1. an extra Ar atom in amorphous TiSi, mean over cells, most stable site half filled in equilibrium with ideal Ar gas: r2SCAN meta-GGA (remark: not checked against measurements; a site's energy may be too low, if the glass itself settled; a most stable site has a host atom moved to another place, and a lower one may have been missed; a learned potential made the glass) base-10 logarithm of the gas pressure in bar at 25 °C 77.8, base-10 logarithm of the gas pressure in bar at 100 °C 63.5, base-10 logarithm of the gas pressure in bar at 400 °C 38.1